First-principles data

| Formula | System | Theory | Remark | Mean d(M–OH) for surface OH bonded to 1 cation [Å] | Average Bader charge of surface OH bonded to 1 cation [e] |
|---|---|---|---|---|---|
| a free-standing (001) film of 6 cation layers cut from non-polar orthorhombic (Pbcn) ZrO2 | indexed on a 5.0 × 5.6 × 5.2 Å cell, with 1 H2O taken up on each face per 28 Å² cell | r²SCAN+rVV10 | not checked against measurements; the Pbcn crystal isn't quite a minimum; it may have no barrier to the lower form; only metastable | 2.05 | -0.69 |